DFT results

| formula | system | theory | remark | ¹¹⁵In quadrupolar coupling constant C_Q [MHz] |
|---|---|---|---|---|
| InGaZnO4 (amorphous, low density, 5.24 g/cm³) | In atom (bonded to 5 O; 2.60 Å from the defect) at interstitial H (charge -1; as a hydroxyl; nearest metals Ga at 2.5 Å, In at 2.6 Å, Zn at 2.8 Å, In at 3.0 Å and In at 3.1 Å) | HSE06 on r2SCAN geometries | such values missed their lab check, which had only other elements; a learned potential made the glass; metals trap two of the electrons, and in HSE06 such forms are almost never as stable as charge +1 | -388 |